Calculated properties

- solid Co(C8H17N4)2 (C8H17N4 has SMILES CN(C)N=CC=N[N-]C(C)(C)C), crystalline molecular solid, P1̄ symmetry, primitive-cell Z = 2: rev-vdW-DF2 mean r(Co–N) 1.942 angstrom, closest intermolecular H···H contact 2.11 angstrom, nearest C–H distance between neighboring molecules 2.75 angstrom, closest intermolecular C···C contact 3.34 angstrom